Calculated properties

NiCuZnGa [F-43m] was studied in r2SCAN meta-GGA, where its volumetric mass density equals 8.76 g/cm3, its energy relative to the most stable decomposition products equals 55 meV per atom, its E$_{coh}$ per atom equals 3.43 eV/atom and its total density of states (TDOS) at E$_{F}$ equals 0.32 per eV per atom.
TlAgCd$_{2}$Se$_{4}$ [I-42m] was studied in r2SCAN meta-GGA, where its E$_{form}$ equals -0.50 eV/atom.